Computed values

Crystal & Symmetry & System & Functional & Remark & Result \\
\hline
cubic Y3GaO & Pm-3m & - & MACE-MPA-0 (machine-learned potential) & - & isotropic aggregate VP 4.995 km/s; shear sound speed (polycrystalline) 2.819 km/s; Debye temperature (elastic) 338.7 K \\
orthorhombic Ru2PtPdNi4 & Pmm2 & +2% (010) biaxial strain & PET-OMAD-S (machine-learned potential) & - & atomic volume 12.5 Å³ per atom \\
2H delafossite CuAlO2 & - & uniaxially strained by +2.4% along [11-20], zero transverse strain & GGA-PBEsol & - & strain energy 4.425 meV per atom; tension-positive uniaxial stress 6.605 GPa \\
Ti3Pt3GeSi2 & Imm2 & - & GGA-PBEsol & - & onset energy of strong light absorption (abs. coeff. 10/μm) 1.843 eV; optical reflectance for 589 nm light 62.16 %; n at 589 nm 7.184; k (589 nm) 2.995; n at 193 nm 1.696; k (193 nm) 2.722 \\
monoclinic Pb2S3 & P2_1/c & - & r²SCAN & - & atomic volume 25.9 Å³ per atom \\
orthorhombic ordered In1.5Al0.5O3 & Cmc2_1 & lattice fixed to that of Lu3AlO6 & HSE06 & - & mean NN distance 1.977 Å \\
tetragonal Ta2Ni2AlIn & P-4m2 & - & SevenNet-l3i5 (machine-learned potential) & - & elastic stiffness coefficient c44 1.24 GPa; νH 0.447; isotropic aggregate VP 3.840 km/s; shear sound speed (polycrystalline) 1.186 km/s; Debye temperature (elastic) 157.0 K \\
tetragonal ordered Ga0.2Al0.8As & I-4m2 & ε_[110] = +1%, uniaxial & GGA-PBEsol & doubtful & CBM effective mass 0.33 mₑ \\
trigonal BaMoWO6 & P-31m & - & r²SCAN & - & density of states within about 0.4 eV of the Fermi energy 0.464 states/eV per atom; highest spin moment of any atom 1.148 μ_B; ΔE vs. P312 order 57.32 meV per atom \\
orthorhombic In4HgTe3 & Pmmm & - & OFR2 & doubtful: it includes the strain energy of another functional's geometry & ΔE vs. P2/c order 19.87 meV per atom \\
BaNiPb2 & Cmcm & +1% uniaxial strain along [100] & r²SCAN & - & atomic volume 28.5 Å³ per atom \\
trigonal Mg2Hg6S5Se3 & P3m1 & - & PET-OMat-S (machine-learned potential) & - & atomic volume 27.4 Å³ per atom \\